{"formula": "CoSe", "sg": "P6₃/mmc", "case": "at the lattice parameters of CrSe", "xc": "PBEsol", "total magnetic moment per atom [μB per atom]": 0.45}
{"formula": "TiCoAl₂", "sg": "Fm3̄m", "xc": "r2SCAN", "total magnetic moment per atom [μB per atom]": 0.41}
{"formula": "V2Ir3Cu3", "sg": "P-4m2", "xc": "MS2", "total magnetic moment per atom [μB per atom]": 0.27}
{"formula": "Pd₂CoNiO₄", "sg": "P2/m", "case": "uniaxial [001] strain of -4.5%", "xc": "LDA", "total magnetic moment per atom [μB per atom]": 0.09}
{"formula": "HfTi₂MoO₈", "sg": "Imm2", "xc": "WC", "total magnetic moment per atom [μB per atom]": 0.17}
{"formula": "WFeB", "sg": "Pnma", "xc": "PBE", "total magnetic moment per atom [μB per atom]": 0.00}
{"formula": "2H-BaMnO₃", "sg": "P6₃/mmc", "case": "AFM stacking of FM (0001) layers", "xc": "WC", "total magnetic moment per atom [μB per atom]": 0.00}
{"formula": "Ba₂TiRuO₆", "sg": "C2/m", "case": "at the lattice parameters of Ba₂PbRuO₆", "xc": "PBE", "total magnetic moment per atom [μB per atom]": 0.20}